Computed values

With DFT-r2SCAN, we obtain for the (001) surface plane of NaGaSi (P4/nmm, #129) an E<sub>surf</sub> of 0.27 J/m^2.
Calculations on the (10-13) surface plane of Ba<sub>2</sub>HfTaO<sub>6</sub> (P-3m1, #164) with DFT-r2SCAN yield an E<sub>surf</sub> of 1.34 J/m^2.
With DFT-r2SCAN, we obtain for the (10-14) surface plane of MgZrAs<sub>2</sub> (R-3m, #166) an E<sub>surf</sub> of 0.59 J/m^2.
With DFT-r2SCAN, we obtain for the (103) surface of ZnTiO3 (C2/m) (remark: may be polar) an E<sub>surf</sub> of 0.75 J/m^2.
Calculations on the (150) surface plane of TaNbAuN (Cmcm, #63) with DFT-r2SCAN yield an E<sub>surf</sub> of 1.82 J/m^2.
With DFT-r2SCAN, we obtain for the (001) surface plane of Hf<sub>3</sub>Zr<sub>2</sub>N<sub>4</sub> (C2/m, #12) an E<sub>surf</sub> of 2.24 J/m^2.
With DFT-r2SCAN, we obtain for the (213) surface of NdOsSi3 (I4mm) an E<sub>surf</sub> of 1.61 J/m^2.
Calculations on the (410) surface plane of LuMgAlO<sub>4</sub> (Pnma, #62) with DFT-r2SCAN yield an E<sub>surf</sub> of 1.70 J/m^2.
Calculations on the (0001) surface plane of La<sub>3</sub>IrO<sub>6</sub> (R-3, #148) with DFT-r2SCAN yield an E<sub>surf</sub> of 1.02 J/m^2.
Calculations on the (210) surface plane of ErLuNi (Pnma, #62) (no spin) with DFT-r2SCAN yield an E<sub>surf</sub> of 1.28 J/m^2.
Calculations on the (001) surface plane of CaTe<sub>2</sub>O<sub>5</sub> (Pbcn, #60) with DFT-r2SCAN yield an E<sub>surf</sub> of 0.36 J/m^2.
Calculations on the (210) surface plane of TaRe (Pm-3m, #221) with DFT-r2SCAN yield an E<sub>surf</sub> of 3.81 J/m^2.